BaCaCu4O4 in I-4m2 by TPSS (remark: doubtful: it includes the strain energy of another functional's geometry) => excess enthalpy over a mechanical mixture of I41/amd CaCu2O2 and I41/amd BaCu2O2 25.80 meV/atom